Calculated properties

The neutral Al vacancy (VAl) (site 3 of 5) in scandium aluminum nitride ScAl5N6 (space group No. 156) (simulation box of 48 atoms) was studied in Hartree-Fock, where its net magnetic moment of the simulation cell (spin only) equals 3 Bohr magnetons and its highest spin moment of any atom equals 0.745 Bohr magnetons.
Fe replacing In (FeIn) (site 4 of 4) in In2BAs3 (space group No. 156) (1-in-16 replacement) was studied in DFT-r2SCAN (remark: doubtful: the moment doesn't fit the electron count, so bands are partly filled on this k-mesh), where its net magnetic moment of the simulation cell (spin only) equals 3.579 Bohr magnetons and its highest spin moment of any atom equals 3.068 Bohr magnetons.
The neutral Cl vacancy (VCl) in Li2TeCl6 (space group No. 162) (simulation box of 27 atoms) was studied in TPSS, where its net magnetic moment of the simulation cell (spin only) equals 1 Bohr magnetons and its highest spin moment of any atom equals 0.359 Bohr magnetons.
Hf replacing Ga (HfGa) (site 1 of 2) in 2H ε-GaSe (1-in-16 replacement) was studied in r2SCAN+D3(BJ)-ATM, where its net magnetic moment of the simulation cell (spin only) equals 1 Bohr magnetons and its highest spin moment of any atom equals 0.335 Bohr magnetons.
Within DFT (LDA), the neutral K vacancy (VK) in potassium palladium fluoride K2PdF6 (space group No. 164) (simulation box of 27 atoms) is found to have a net magnetic moment of the simulation cell (spin only) of 1 Bohr magnetons and a highest spin moment of any atom of 0.126 Bohr magnetons.
Within DFT-r2SCAN, Si replacing Al (SiAl) in copper aluminum iodide CuAlI4 (space group No. 82) (1-in-5 replacement) is found to have a net magnetic moment of the simulation cell (spin only) of 1 Bohr magnetons and a highest spin moment of any atom of 0.233 Bohr magnetons.
Within r2SCAN+rVV10, Mg5CrSi6O18 (space group No. 44) (small pair separation) is found to have a net magnetic moment of the simulation cell (spin only) of 8 Bohr magnetons and a highest spin moment of any atom of 3.302 Bohr magnetons.
Within LDA+U, Ge replacing Nb (GeNb) (8-fold site) in magnesium titanium niobium oxide MgTiNb2O8 (space group No. 5) (1-in-4 replacement) is found to have a net magnetic moment of the simulation cell (spin only) of 0.998 Bohr magnetons and a highest spin moment of any atom of 0.165 Bohr magnetons.
Within HSEsol, Cd replacing vanadium (Cd_V) in vanadium niobium molybdenum sulfide V2NbMoS8 (space group No. 44) (1-in-4 replacement) is found to have a net magnetic moment of the simulation cell (spin only) of 2.792 Bohr magnetons and a highest spin moment of any atom of 1.129 Bohr magnetons.
Within DFT-r2SCAN, Cd substituting for Al in Ga6AlAs5Sb2 (space group R3m) (1 in 4) (remark: doubtful: the moment doesn't fit the electron count, so bands are partly filled on this k-mesh) is found to have a net magnetic moment of the simulation cell (spin only) of 0.556 Bohr magnetons and a highest spin moment of any atom of 0.078 Bohr magnetons.
Within DFT-r2SCAN, Ga replacing Cd (GaCd) in magnesium cadmium zinc sulfide MgCdZn4S6 (space group No. 146) (1-in-4 replacement) (remark: doubtful: the moment doesn't fit the electron count, so bands are partly filled on this k-mesh) is found to have a net magnetic moment of the simulation cell (spin only) of 0.750 Bohr magnetons and a highest spin moment of any atom of 0.212 Bohr magnetons.
Sn substituting for Nb in SrAlNbO5 (space group C2/c) (1 in 4) was studied in TM, where its net magnetic moment of the simulation cell (spin only) equals 1 Bohr magnetons and its highest spin moment of any atom equals 0.103 Bohr magnetons.
Within DFT-r2SCAN, Se replacing Br (SeBr) (site 2 of 3) in CuFeBr3I (space group No. 1) (1-in-12 replacement) (remark: doubtful) is found to have a net magnetic moment of the simulation cell (spin only) of 1 Bohr magnetons.
Within r2SCAN+rVV10, a neutral O vacancy (site 3 of 3) in La2NiPtO6 (space group P21/c) (40-atom cell) is found to have a net magnetic moment of the simulation cell (spin only) of 8 Bohr magnetons and a highest spin moment of any atom of 1.620 Bohr magnetons.
Within DFT-PBEsol, Sb replacing Zn (SbZn) (next to 1 Se and 3 Te) in ordered Mg0.25Zn0.75Se0.5Te0.5 (space group No. 156) (1-in-12 replacement) (remark: doubtful) is found to have a net magnetic moment of the simulation cell (spin only) of 0.333 Bohr magnetons and a highest spin moment of any atom of 0.082 Bohr magnetons.
Within DFT-PBEsol, the neutral H self-interstitial (H_i) in potassium hydride KH (space group No. 225) (simulation box of 32 atoms) is found to have a net magnetic moment of the simulation cell (spin only) of 1 Bohr magnetons and a highest spin moment of any atom of 0.043 Bohr magnetons.